otherwise clean Si0.5Ge0.5(001)-2×1, strained to the lattice of Si (−2.0%), reaction Cl* + H* → HCl(g) (recombinative desorption) at the two atoms of one dimer (Si-Cl and Ge-H), 2.36 nm² cell by HSE06-D3(BJ)//r2SCAN+rVV10 (remark: r2SCAN+rVV10 missed its lab check on barriers; no saddle was found; one random arrangement of the alloy) -> activation barrier 2.43 eV, overall barrier (largest rise from any state to a later one, desorption included) 2.43 eV
a-Si3N4 slab terminated by NH2 (4.3 nm⁻²) and NH (4.3 nm⁻²), reaction NH2* + APTES → C9H22NO3Si* + NH3 (APTES = (3-aminopropyl)triethoxysilane), 1.16 nm² cell by rev-vdW-DF2//r2SCAN+rVV10 (remark: r2SCAN+rVV10 missed its lab check on barriers; crowded by its periodic images; its edge-sharing tetrahedra may be unusually reactive; one patch of a glass that a learned potential made; the slab has a lower form) -> activation barrier (from the adsorbed state) 1.66 eV, transition-state energy (relative to the separated reactants) 0.41 eV
bare Pd(111) surface, etch step CHF3(g) → CHF2 (on 1 Pd) + F (on 3 Pd) (CHF3 breaking its C-F bond), 1.05 nm² cell by r2SCAN+rVV10 (remark: not checked against measurements; r2SCAN+rVV10's magnetism here may be an artefact) -> activation barrier (from the adsorbed state) 1.91 eV, transition-state energy (relative to the separated reactants) 1.60 eV, reverse barrier 1.38 eV, overall barrier (largest rise from any state to a later one) 1.91 eV
bare a-HfO2 slab, etch step CF3I(g) → CF3 (on 1 Hf and 1 O) + I (on 1 Hf) (CF3I breaking its C-I bond), 1.19 nm² cell by ωB97M-V//r2SCAN+rVV10 (remark: not checked against measurements; one patch of a glass that a learned potential made) -> activation barrier (from the adsorbed state) 2.10 eV, transition-state energy (relative to the separated reactants) 1.18 eV, reverse barrier 3.47 eV